First-principles data

KNiF5 (P2_1/c, no. 14) was studied in r2SCAN meta-GGA, where its κ_lat along the a axis at 300 K from the phonon Boltzmann equation in r2SCAN equals 0.67 W m-1 K-1, its lattice contribution to the thermal conductivity along b at 300 K (Boltzmann transport, r2SCAN meta-GGA) equals 1.18 W m-1 K-1, its c-axis lattice thermal conductivity at 300 K from the Boltzmann transport equation with r2SCAN equals 0.87 W m-1 K-1, its r2SCAN BTE mean free path Λ50 at 50% thermal conductivity accumulation at 300 K equals 6.7 nm, its lattice contribution to the thermal conductivity at 300 K (directional average, single isotope per element, r2SCAN + BTE) equals 0.90 W m-1 K-1 and its 4ph scattering rate Γ_4ph normalised by the total rate for heat-carrying modes at 300 K (BTE with r2SCAN force constants) equals 16.0 %.